Calculated properties

Q: What does r²SCAN give for an extra O atom in amorphous Ta2N (mean over cells) (remark: not checked against measurements; the glass itself settled at a site, which makes this unsure; a most stable site has a host atom moved to another place, and a lower one may have been missed; a learned potential made the glass)?
A: The zero-point correction to the solution energy at the most stable site (from triplet O2 gas) is 0.03 eV and the zero-point correction to the activation energy of diffusion is 0.00 eV.

Q: What does r²SCAN+rVV10 give for HCl-dosed m-HfO2(-111), initially clean, at an uptake of 0.8 HCl nm⁻² (1.31 nm² surface cell) (remark: from a provisional projection)?
A: The mean Cl-Hf ICOHP (added Cl bonded to 1 Hf) is -3.86 eV and the mean Cl-Hf bond order ICOBI (added Cl bonded to 1 Hf) is 0.59.